DFT results

We ran r²SCAN+rVV10 on trigonal S4 Te2 Zr3 (P-3m1) (+1% biaxial strain in the (0001) plane, other dimensions held) and found that its density of states within about 0.2 eV of the Fermi level is 0.182 states/eV per atom, its energy relative to the unstrained cell is 2.149 meV/atom and its mean in-plane stress, positive in tension is 1.274 GPa.
When orthorhombic ordered CdSe0.25Te0.75 (Cmmm) is calculated with PBEsol, the density of states within about 0.2 eV of the Fermi level is 0.450 states/eV per atom.
When Ti2Pt3Ga (P4/mmm) is calculated with revTPSS (remark: doubtful), the density of states within about 0.2 eV of the Fermi level is 0.969 states/eV per atom.
When tetragonal Si4 W3 (I4/mmm) (+3.38% shear strain between [110] and [001]) is calculated with PBEsol, the density of states within about 0.2 eV of the Fermi level is 0.168 states/eV per atom, the energy relative to the unstrained cell is 10.86 meV/atom and the shear stress is 7.536 GPa.
We ran AM05 on orthorhombic ruthenium monosilicide (Pnma) (on the lattice of NiSi) and found that its density of states within about 0.2 eV of the Fermi level is 0.652 states/eV per atom.
We ran r²SCAN on cubic O1 Sc1 Y3 (Pm-3m) and found that its density of states within about 0.2 eV of the Fermi level is 1.221 states/eV per atom, its Drude plasma energy (mean over directions) is 3.541 eV and its resistivity times mean free path, ρλ (mean over directions) is 11.21 10⁻¹⁶ Ω m².
We ran r²SCAN+rVV10 on trigonal Li1 Sb1 Sn1 (P3m1) and found that its density of states within about 0.2 eV of the Fermi level is 0.139 states/eV per atom.
We ran r²SCAN+rVV10 on rhombohedral Sn2 Te3 (R-3m) and found that its density of states within about 0.2 eV of the Fermi level is 0.478 states/eV per atom.
When tetragonal Al4 As1 Se3 (I4/mmm) is calculated with r²SCAN, the density of states within about 0.2 eV of the Fermi level is 0.303 states/eV per atom.
When tetragonal Pd1 Rh2 Ti3 (P4/mmm) is calculated with LDA, the density of states within about 0.2 eV of the Fermi level is 1.329 states/eV per atom and the largest spin moment on one atom is 0.000 μB.
When orthorhombic Pt1 Ta1 (Cmcm) (+3% biaxial strain in the (010) plane) is calculated with LDA, the density of states within about 0.2 eV of the Fermi level is 0.831 states/eV per atom, the mean Fermi velocity is 3.268 10⁵ m/s, the energy relative to the unstrained cell is 33.88 meV/atom and the mean in-plane stress, positive in tension is 10.86 GPa.
We ran HSE06 on InAl3N3As (Pm) and found that its density of states within about 0.2 eV of the Fermi level is 0.032 states/eV per atom.
When tetragonal Al1 Ga1 In2 Se4 (I-42m) is calculated with PBEsol, the density of states within about 0.2 eV of the Fermi level is 0.096 states/eV per atom.
When tetragonal Na1 Pb1 Sb1 (P4/nmm) is calculated with r²SCAN, the density of states within about 0.2 eV of the Fermi level is 0.150 states/eV per atom.
We ran r²SCAN on tetragonal Nb1 Rh3 Ti2 (P4/mmm) and found that its density of states within about 0.2 eV of the Fermi level is 0.956 states/eV per atom, its Drude plasma energy (mean over directions) is 4.432 eV, its Drude plasma energy (in the basal plane) is 4.995 eV, its Drude plasma energy (along c) is 3.004 eV, its resistivity times mean free path, ρλ (mean over directions) is 9.495 10⁻¹⁶ Ω m² and its resistivity times mean free path, ρλ (in the basal plane) is 7.931 10⁻¹⁶ Ω m².
When orthorhombic Cu2 Nb1 (Immm) (on the lattice of NbNi2) is calculated with LDA, the density of states within about 0.2 eV of the Fermi level is 0.627 states/eV per atom and the mean Fermi velocity is 3.784 10⁵ m/s.